Computed values

When bis(1-dimethylamino-2-propoxo)nickel adsorbed on amorphous SiO₂ surface with an OH density of 4.1 nm⁻² (A = 1.45 nm² per cell) is calculated with HSE06-D3(BJ)//r²SCAN+rVV10 (remark: not checked against measurements; one patch of a glass that a learned potential made; the slab has a lower form), the energy change on adsorption of the intact molecule (negative if bound) is -2.06 eV.
We ran r²SCAN+rVV10 on MoO2Cl2 adsorbed on a full inhibitor layer of isopropanol (bound by iPrOH → C3H7O* + ½ H2; 5.0 per nm²) on bare TiN(100) slab (A = 1.78 nm² per cell) (remark: not checked against measurements; its electronic state is in doubt; the adsorbed precursor is ionized, so this holds only at about one per cell) and found that its energy change on adsorption of the intact molecule (negative if bound) is -0.93 eV.
When diethylzinc adsorbed on amorphous HfO₂ surface with an OH density of 6.7 nm⁻² (A = 1.19 nm² per cell) is calculated with rev-vdW-DF2//r²SCAN+rVV10 (remark: not checked against measurements; one patch of a glass that a learned potential made), the energy change on adsorption of the intact molecule (negative if bound) is -0.75 eV.
We ran optB88-vdW//r²SCAN+rVV10 on HfCl4 adsorbed on a full inhibitor layer of FC6H4NH2 (bound by FC6H4NH2 → C6H5NF* + ½ H2; 2.7 per nm²) on bare W(110) (1.48 nm² cell) (remark: not checked against measurements) and found that its energy change on adsorption of the intact molecule (negative if bound) is -0.58 eV.
We ran optB88-vdW//r²SCAN+rVV10 on bis(cyclopentadienyl)cobalt adsorbed on a full inhibitor layer of (dimethylamino)trimethylsilane (bound by SiMe3(NMe2) → SiC5H14N* + ½ H2; 1.9 per nm²), less one molecule per cell, on pristine Ru(0001) (A = 1.57 nm² per cell) (remark: not checked against measurements) and found that its energy change on adsorption of the intact molecule (negative if bound) is -1.36 eV.
We ran optB88-vdW//r²SCAN+rVV10 on tetraisopropoxohafnium adsorbed on a full inhibitor layer of acetic acid (bound by AcOH → C2H3O2* + ½ H2; 6.7 per nm²) on pristine Cu(111) (A = 1.48 nm² per cell) (remark: not checked against measurements) and found that its energy change on adsorption of the intact molecule (negative if bound) is -1.07 eV.